DFT results

At the HISS level, the (100) Gd1 K1 Na1 O5 Ta1 surface (P4/nmm, tetragonal) (5.6 Å film) shows a highest spin magnetic moment among all atomic sites of 6.903 μ_B. At the r2SCAN level, a S_F center (site 2 of 5) in F7 H1 K2 Ti1 (P2₁/m, monoclinic) (1 in 28) (remark: doubtful: the result may have an error that comes from the set-up or the analysis) shows a highest spin magnetic moment among all atomic sites of 0.439 μ_B.